First-principles data

crystal	symmetry	system	theory	remark	result
Sr₂YO₃	C2/m	-	DFT-r2SCAN	-	a 6.106 angstrom; b lattice parameter 3.525 angstrom; c-axis lattice parameter 8.792 angstrom; crystallographic density Dx 5.479 g/cm^3; mean nearest-neighbour (NN) spacing 2.458 angstrom; mean Sr–neighbor distance (6 nearest neighbors) 2.571 angstrom
PdTe	R-3m	neutral H interstitial, 28-atom cell	optB86b-vdW	-	electronic density of states near the Fermi level (within about 0.4 eV) 0.510 states/eV per atom
Hg2SnSiAs4	I-4	(100) surface, 12.0 Å film	DFT-HSE06	-	E_vac − E_VBM 5.29 eV
ScNi₅Ga₇	Imm2	Si-for-Ga substitution (next to 7 Ga, 6 Ni and 1 Sc), 7.14% Si doping	DFT-r2SCAN	doubtful: the average over energy may be far from the value at the Fermi level itself, and can even change the other way	electronic density of states near the Fermi level (within about 0.4 eV) 0.444 states/eV per atom
PtCu₂Ag₃	Cm	-	DFT-PBEsol	-	cell volume per atom 14.6 Å^3/atom
Ta₃Ti₂VC₆	P1̄	W-for-Ta substitution (site 2 of 2), 1 out of 6	r2SCAN+rVV10+SOC	-	electronic density of states near the Fermi level (within about 0.4 eV) 0.352 states/eV per atom
kagome potassium vanadium antimonide	-	neutral vacancy on the Sb sublattice (6-fold site), 27 atoms/cell	mBEEF	-	electronic density of states near the Fermi level (within about 0.4 eV) 0.565 states/eV per atom
BaMg	-	(101)-oriented film, approximately 12 Å thick, with La on the outermost Ba sites	DFT-HSE06	-	calculated band-gap energy 0.00 eV
Mg2SeI2	R-3m	sheet, 3 layers	rev-vdW-DF2	-	effective mass of electrons 0.32 m_0
EuHBr (europium hydride bromide)	P4/nmm	-	PBEsol+SOC	-	largest atomic spin magnetic moment 6.605 μB; maximum absolute local orbital moment 0.107 μB
AgZnPS₃O	P1	-	SevenNet-l3i5 (machine-learned potential)	-	GH 12.13 GPa; E_Hill 31.95 GPa; highest Gamma-point phonon wavenumber of the calculated cell 935.7 cm⁻¹; formation energy referenced to the I4̄ phases of AgZnPO₄ and AgZnPS₄ 12.36 meV per atom; Poisson's ratio νH in the Hill approximation 0.317; isotropic aggregate VP 3.602 km s⁻¹
Pd8ZnIn2	C2/m	-	PET-OMat-S (machine-learned potential)	-	E_form -0.40 eV atom⁻¹
CrNi₈	I4/mmm	-	BEEF-vdW	-	electronic density of states near the Fermi level (within about 0.4 eV) 1.539 states/eV per atom; DOS spin polarization near EF -20.12 %; largest atomic spin magnetic moment 0.398 μB
CsBr3	Pnma	(010) surface, 13.1 Å film	DFT-HSE06	-	electron affinity 3.43 eV
YPd₂Ge₂	I4/mmm	-	DFT-r2SCAN	-	E_form -0.85 eV atom⁻¹
TiTa₂Te₄	C2/m	(110)-oriented surface, 3.5-Å-thick slab	PBEsol+SOC	-	net magnetic moment μ 0.25 μB per atom
YBiO₃	C2/c	As-for-Bi substitution, 1 out of 8	DFT-r2SCAN	-	substitution energy E_sub -0.15 eV
Co₃AuSn₂	-	(101̄0)-oriented film, ≈11-Å-thick layer, indices in the ordered crystal's lattice basis	DFT-PBEsol	-	electronic density of states near the Fermi level (within about 0.2 eV) 0.931 states/eV per atom; DOS spin polarization near EF -40.42 %; largest atomic spin magnetic moment 1.390 μB
Ti2TaZn6	P6/mmm	neutral Ta-on-Zn antisite, 27-atom cell	DFT-PBEsol	-	electronic density of states near the Fermi level (within about 0.4 eV) 0.708 states/eV per atom
PtCu₃	Pm3̄m	-	optB88-vdW	-	electronic density of states near the Fermi level (within about 0.4 eV) 0.481 states/eV per atom
KScSe2	R-3m	-	DFT-HSE06	-	calculated Eg^dir 3.106 eV
MgZn₃SSe₃	P3m1	(112̄0)-oriented surface, 9.9-Å-thick slab	DFT (LDA)	-	electron affinity 4.06 eV
BiSb₃S₃Te₃	Pm	-	HISS+SOC	-	calculated Eg^dir 0.463 eV; hole effective mass (harmonic mean over directions) 0.132 m_0
MnRuCoGa	F4̄3m	Sn-for-Ga substitution, 1 out of 8	DFT-PBEsol	-	electronic density of states near the Fermi level (within about 0.4 eV) 0.755 states/eV per atom; DOS spin polarization near EF 73.63 %; M_tot per cell 25.57 μB; largest atomic spin magnetic moment 2.708 μB
SrMnNiAs₂	I4̄m2	(100)-oriented surface, 4.0-Å-thick slab	DFT-PBEsol	-	E_vac − EF 4.35 eV
IrGe₂	C2/m	neutral vacancy on the Ir sublattice, 36 atoms/cell	DFT-HSE06	-	electronic density of states near the Fermi level (within about 0.4 eV) 0.265 states/eV per atom
Sr₂Pt₄PdGa₃	P4̄m2	-	HSEsol	-	electronic density of states near the Fermi level (within about 0.4 eV) 0.357 states/eV per atom
TaNiSi	P6̄2m	(101̄0)-oriented surface, 21.2-Å-thick slab	HISS	-	E_vac − EF 3.72 eV
Ca2AgZn3Sn4	P-4m2	neutral Sn vacancy (site 1 of 3), 30-atom cell	DFT-r2SCAN	doubtful: a label or description may not fit the structure that was computed	mean outward displacement of first-shell atoms from the defect site -0.815 angstrom
Hf₂TiS₂Se₄	C2/m	two-dimensional structure, 2-layer slab	HSE06+D3	-	calculated Eg^dir 0.973 eV
211 MAX phase vanadium aluminium carbide	-	Cu-for-Al substitution, 12.5% Cu doping	WC	-	electronic density of states near the Fermi level (within about 0.4 eV) 0.568 states/eV per atom
Cu2CdGeSe4	Pc	neutral Ge-on-Cd antisite, 32-atom cell, from the pure elements	DFT-HSE06	doubtful: it includes the strain energy of another functional's geometry	energy of formation 1.92 eV